First-principles data

| formula | case | method | remark | core-level O 1s binding-energy shift (relative to its element's mean in the defect-free film) [eV] |
|---|---|---|---|---|
| InGaZnO4 in a low-density amorphous state at 4.75 g/cm³ | O atom (neighbours Ga at 1.83 Å (which has 4 O), Zn at 2.00 Å (4 O), In at 2.08 Å (5 O)), sample 1, generated by quenching, no defect introduced | r2SCAN ΔSCF | not checked against measurements; a learned potential made the glass | -0.33 |